First-principles data

We ran PET-OMat-S (machine-learned potential) on the (010) surface of Co4Ni [Immm] (3.5 Å film) and found that its specific surface energy is 2.52 J/m^2.
When the (11-20) face of rhombohedral Ti₂GeN [R-3m, No. 166] (7.5 Å film) is calculated with r2SCAN, the specific surface energy is 1.83 J/m^2.
When the (010) face of orthorhombic ordered Ge₂.₅Si₁.₅C [Imm2, No. 44] (7.3 Å film) is calculated with HISS (remark: doubtful: it includes the strain energy of another functional's geometry), the specific surface energy is 1.19 J/m^2.
When the (0001) surface of Sr3Bi2 [R-3c] (10.8 Å film) is calculated with PBEsol, the specific surface energy is 0.42 J/m^2.